First-principles data

Ca5Ga2As6 (calcium gallium arsenide) (Pbam) by r²SCAN+rVV10 → bulk modulus 56 GPa
BeZnSi2As4 (I-4) by r²SCAN with spin-orbit coupling → band gap by r2SCAN with spin-orbit coupling 1.32 eV
intermetallic Cu5Ag2 (I4/mmm) by r²SCAN → net magnetic moment 0.00 μB per atom
B-Ta2O5 by r²SCAN with independent particles and HSE06's gap, at long wavelengths → long-wave birefringence by independent particles 0.132, long-wave refractive index by independent particles 2.18 [lab value: Ta2O5 (phase not stated): refractive index = 2.24 (single crystal, at 514.5 nm)]
Ge3AsTe6 (P2_1/m) by r²SCAN+D4 → density 6.02 g/cm³, energy above competing phases 85 meV/atom, states at Fermi level 0.30 per eV per atom
Ta3Te2 (tantalum telluride) (R32) by r²SCAN, from the Fermi surface → mean plasma frequency 2.75 eV
ZnBe2S3 (zinc beryllium sulfide) (Fdd2), (010)-oriented surface by r²SCAN+rVV10 → surface energy 0.77 J/m²
Rb6KO (rubidium potassium oxide) (C2/c) by anisotropic Eliashberg theory in r²SCAN → superconducting temperature by anisotropic Eliashberg theory in r2SCAN 0.0 K